Calculations on the reaction SiH2(g) + H* → SiH3* (insertion in a surface bond) at a surface Si atom at a step's edge on H/Si(001)-(2×1) with unrebonded SB-type steps (4.73 nm² cell) with r²SCAN+rVV10 (remark: not checked against measurements; a structure isn't fully relaxed) yield a pre-reaction adsorption energy, negative when bound of -1.18 eV and an overall reaction energy, from the separated reactants to the product of -2.82 eV.